{"formula": "ferroelectric orthorhombic HfO2", "case": "Ti at an interstitial site, in the lowest form on its migration path", "xc": "r2SCAN", "remark": "depends on the cell's size; not checked against measurements", "relaxation volume in charge state +2 with the Fermi level at the valence band maximum [Å^3]": 17.8, "relaxation volume ΔV_rel of the +2 charge state, Fermi energy at the conduction band edge [Å^3]": 21.3}
{"formula": "diamond cubic Si", "sg": "Fd-3m", "case": "substitutional Au, in its lowest form at each charge", "xc": "DD-r2SCAN", "remark": "the spin is unsure", "relaxation volume in charge state -1 with the Fermi level at the valence band maximum [Å^3]": 2.0, "relaxation volume ΔV_rel of the -1 charge state, Fermi energy at the conduction band edge [Å^3]": 4.7, "lower bound over defect orientations of the formation energy change per unit tensile biaxial strain in the (001) plane, charge -1, Fermi level at VBM [meV/%]": -176, "max. slope of formation energy vs. (001) biaxial tensile strain across orientational variants of the defect, q = -1, EF = VBM [meV/%]": 64, "strain derivative of the defect formation energy for uniaxial stress along [110] (tensile strain positive), charge state -1, EF at the VBM, minimum over defect orientations [meV/%]": -82, "maximum strain derivative of the defect formation energy over orientations, uniaxial tension along [110], charge state -1, Fermi level at the VBM [meV/%]": 30}
{"formula": "VSi2", "sg": "P6222", "case": "interstitial H, most stable site, H next to 2 V and 2 Si", "xc": "r2SCAN", "remark": "rough, from a coarse k-mesh", "trace of the relaxation volume tensor [Å^3]": 2.7}
{"formula": "Cu", "sg": "Fm-3m", "case": "substitutional Pt", "xc": "r2SCAN", "Ω_rel (supercell size: 216 sites) [Å^3]": 5.1, "shortest defect–Cu distance [Å]": 2.57, "Q_Bader(Pt), defect atom [e]": -0.74}
{"formula": "face-centered cubic Au", "case": "substitutional Li", "xc": "r2SCAN", "remark": "the same calculation in PBEsol missed its lab check", "trace of the relaxation volume tensor [Å^3]": -3.8, "strain derivative of the formation energy under tensile biaxial strain in the (111) plane [meV/%]": 20, "∂E_form/∂ε for [100] uniaxial loading with free lateral relaxation, tensile strain positive [meV/%]": 2}
{"formula": "wurtzite AlN", "sg": "P63mc", "case": "C-Li pair (C_N–Li_Al), in its lowest form at each charge", "xc": "DD-r2SCAN", "remark": "not checked against measurements", "relaxation volume in charge state -2 with the Fermi level at the valence band maximum [Å^3]": 7.7, "relaxation volume ΔV_rel of the -2 charge state, Fermi energy at the conduction band edge [Å^3]": -6.3, "dE_f/dε_∥ ((001) biaxial strain, tension positive, charge state -2, EF = E_VBM) [meV/%]": -452, "∂E_form/∂ε for [100] uniaxial loading with free lateral relaxation, tensile strain positive, charge -2, Fermi energy at the VBM [meV/%]": -161}
{"formula": "C", "sg": "Fd-3m", "case": "vacancy of C, in its lowest form at each charge", "xc": "r2SCAN", "remark": "the spin is unsure", "defect relaxation volume for q = 0 [Å^3]": 0.8, "min. slope of formation energy vs. (001) biaxial tensile strain across orientational variants of the defect, charge 0 [meV/%]": -112, "biaxial strain coefficient of the defect formation energy ((001) plane, tensile positive), highest value over all orientations, charge state 0 [meV/%]": -7, "strain sensitivity of the defect formation energy under [110] uniaxial tensile stress, signed minimum over orientations (q = 0) [meV/%]": -55, "dE_f/dε for uniaxial stress ∥ [110] (ε > 0 in tension, q = 0, max. over orientations) [meV/%]": -3}
{"formula": "θ-Al2O3", "case": "F-H pair (F_O–H_i), in its lowest form at each charge", "xc": "r2SCAN", "remark": "not checked against measurements", "defect relaxation volume for q = 0 [Å^3]": 5.9, "formation energy sensitivity to equibiaxial tensile strain in the (001) plane for the defect with charge 0, ∂E_form/∂ε [meV/%]": -61, "slope of defect formation energy vs. axial tensile strain, uniaxial stress in the [100] direction, q = 0 [meV/%]": -43}
{"formula": "Al3Sc", "sg": "Pm-3m", "case": "Ta on Sc's site at the antiphase boundary on (111), with a shift of 1/2[1-10]", "xc": "r2SCAN (VASP)", "relaxation volume far from the fault [Å^3]": -7.8}
{"formula": "zinc-blende Si0.5Ge0.5", "sg": "F-43m", "case": "Ru dopant on a Si site, an ordered alloy, in its lowest form at each charge", "xc": "DD-r2SCAN", "remark": "the same atoms are lower as another defect; not checked against measurements", "defect relaxation volume for q = 0 [Å^3]": -0.8, "formation energy sensitivity to equibiaxial tensile strain in the (001) plane for the defect with charge 0, ∂E_form/∂ε [meV/%]": 5, "slope of defect formation energy vs. axial tensile strain, uniaxial stress in the [110] direction, q = 0 [meV/%]": 3}
{"formula": "Ni2Si (nickel silicide)", "sg": "Pnma", "case": "F dopant on a Si site", "xc": "r2SCAN", "Ω_rel (supercell size: 192 sites) [Å^3]": 0.5, "shortest defect–Ni distance [Å]": 2.15, "F defect-atom offset from the site center, Δr [Å]": 0.37, "Q_Bader(F), defect atom [e]": -0.75}
{"formula": "MgO (magnesium oxide)", "sg": "Fm-3m", "case": "oxygen divacancy (v_O–v_O), in its lowest form at each charge", "xc": "HSE06", "remark": "not checked against measurements", "defect relaxation volume for q = 0 [Å^3]": 4.1, "min. slope of formation energy vs. (001) biaxial tensile strain across orientational variants of the defect, charge 0 [meV/%]": -60, "biaxial strain coefficient of the defect formation energy ((001) plane, tensile positive), highest value over all orientations, charge state 0 [meV/%]": -55, "strain sensitivity of the defect formation energy under [110] uniaxial tensile stress, signed minimum over orientations (q = 0) [meV/%]": -29, "dE_f/dε for uniaxial stress ∥ [110] (ε > 0 in tension, q = 0, max. over orientations) [meV/%]": -26}
{"formula": "HfZrO4", "sg": "Pc", "case": "W on Hf's site next to interstitial H, an ordered alloy, in its lowest form at each charge", "xc": "r2SCAN", "remark": "not checked against measurements", "relaxation volume in charge state -1 with the Fermi level at the valence band maximum [Å^3]": 3.3, "relaxation volume ΔV_rel of the -1 charge state, Fermi energy at the conduction band edge [Å^3]": 1.2}
{"formula": "wurtzite GaN", "case": "Mg dopant on a Ga site, in its lowest form at each charge", "xc": "DD-r2SCAN", "remark": "not checked against measurements", "relaxation volume in charge state -1 with the Fermi level at the valence band maximum [Å^3]": 3.1, "relaxation volume ΔV_rel of the -1 charge state, Fermi energy at the conduction band edge [Å^3]": -3.0, "dE_f/dε_∥ ((001) biaxial strain, tension positive, charge state -1, EF = E_VBM) [meV/%]": -45, "∂E_form/∂ε for [100] uniaxial loading with free lateral relaxation, tensile strain positive, charge -1, Fermi energy at the VBM [meV/%]": -15}
{"formula": "4H-SiC", "sg": "P63mc", "case": "Ge at an interstitial site, in the lowest form on its migration path", "xc": "HSE06", "remark": "a rival form or path lies close; not checked against measurements", "defect relaxation volume for q = 0 [Å^3]": 24.9}
{"formula": "InP (indium phosphide)", "sg": "F-43m", "case": "As on P's site at the intrinsic stacking fault on (111), charge 0", "xc": "r2SCAN (VASP)", "relaxation volume far from the fault [Å^3]": 4.6}
{"formula": "zinc-blende GaP", "sg": "F-43m", "case": "Cu dopant on a Ga site, in its lowest form at each charge", "xc": "HSE06", "remark": "not checked against measurements", "relaxation volume in charge state -1 with the Fermi level at the valence band maximum [Å^3]": -4.8, "relaxation volume ΔV_rel of the -1 charge state, Fermi energy at the conduction band edge [Å^3]": -1.6, "lower bound over defect orientations of the formation energy change per unit tensile biaxial strain in the (001) plane, charge -1, Fermi level at VBM [meV/%]": -34, "max. slope of formation energy vs. (001) biaxial tensile strain across orientational variants of the defect, q = -1, EF = VBM [meV/%]": 62, "strain derivative of the defect formation energy for uniaxial stress along [110] (tensile strain positive), charge state -1, EF at the VBM, minimum over defect orientations [meV/%]": -17, "maximum strain derivative of the defect formation energy over orientations, uniaxial tension along [110], charge state -1, Fermi level at the VBM [meV/%]": 30}
{"formula": "β-Si3N4", "sg": "P63/m", "case": "Pt at an interstitial site, in the lowest form on its migration path", "xc": "PBEsol", "remark": "not checked against measurements", "defect relaxation volume for q = 0 [Å^3]": 3.1}
{"formula": "Mo5Si3 (molybdenum silicide)", "sg": "I4/mcm", "case": "C dopant on a Si site, the 8h Si site", "xc": "r2SCAN", "Ω_rel (supercell size: 192 sites) [Å^3]": -6.1, "shortest defect–Mo distance [Å]": 2.29, "C defect-atom offset from the site center, Δr [Å]": 0.52, "Q_Bader(C), defect atom [e]": -1.33}
{"formula": "cubic Y2O3", "case": "oxygen–yttrium divacancy (v_O–v_Y), in its lowest form at each charge", "xc": "r2SCAN", "remark": "not checked against measurements", "relaxation volume in charge state -1 with the Fermi level at the valence band maximum [Å^3]": 7.0, "relaxation volume ΔV_rel of the -1 charge state, Fermi energy at the conduction band edge [Å^3]": 2.6, "lower bound over defect orientations of the formation energy change per unit tensile biaxial strain in the (001) plane, charge -1, Fermi level at VBM [meV/%]": -89, "max. slope of formation energy vs. (001) biaxial tensile strain across orientational variants of the defect, q = -1, EF = VBM [meV/%]": -49, "strain derivative of the defect formation energy for uniaxial stress along [110] (tensile strain positive), charge state -1, EF at the VBM, minimum over defect orientations [meV/%]": -71, "maximum strain derivative of the defect formation energy over orientations, uniaxial tension along [110], charge state -1, Fermi level at the VBM [meV/%]": 32}
{"formula": "zircon-type ZrSiO4", "case": "O vacancy defect, in its lowest form at each charge", "xc": "r2SCAN", "remark": "not checked against measurements", "defect relaxation volume for q = 0 [Å^3]": -3.1, "formation energy sensitivity to equibiaxial tensile strain in the (001) plane for the defect with charge 0, ∂E_form/∂ε [meV/%]": 37, "strain sensitivity of the defect formation energy under [100] uniaxial tensile stress, signed minimum over orientations (q = 0) [meV/%]": 12, "dE_f/dε for uniaxial stress ∥ [100] (ε > 0 in tension, q = 0, max. over orientations) [meV/%]": 23}
{"formula": "Si2N2O", "sg": "Cmc21", "case": "F-O pair (F_O–O_N), in its lowest form at each charge", "xc": "DD-r2SCAN", "remark": "not checked against measurements", "relaxation volume in charge state -2 with the Fermi level at the valence band maximum [Å^3]": 5.2, "relaxation volume ΔV_rel of the -2 charge state, Fermi energy at the conduction band edge [Å^3]": -15.1, "dE_f/dε_∥ ((001) biaxial strain, tension positive, charge state -2, EF = E_VBM) [meV/%]": 22, "∂E_form/∂ε for [100] uniaxial loading with free lateral relaxation, tensile strain positive, charge -2, Fermi energy at the VBM [meV/%]": -130}
{"formula": "bixbyite In2O3", "sg": "Ia-3", "case": "Bi dopant on an In site, in its lowest form at each charge", "xc": "r2SCAN", "remark": "not checked against measurements", "defect relaxation volume for q = 0 [Å^3]": 9.5, "min. slope of formation energy vs. (001) biaxial tensile strain across orientational variants of the defect, charge 0 [meV/%]": -105, "biaxial strain coefficient of the defect formation energy ((001) plane, tensile positive), highest value over all orientations, charge state 0 [meV/%]": -96, "strain sensitivity of the defect formation energy under [110] uniaxial tensile stress, signed minimum over orientations (q = 0) [meV/%]": -55, "dE_f/dε for uniaxial stress ∥ [110] (ε > 0 in tension, q = 0, max. over orientations) [meV/%]": -11}
{"formula": "fluorite-type CoSi2", "sg": "Fm-3m", "case": "S on Si's site", "xc": "PBEsol", "remark": "not checked against measurements", "trace of the relaxation volume tensor [Å^3]": -0.1, "strain derivative of the formation energy under tensile biaxial strain in the (001) plane [meV/%]": 1, "∂E_form/∂ε for [100] uniaxial loading with free lateral relaxation, tensile strain positive [meV/%]": 0}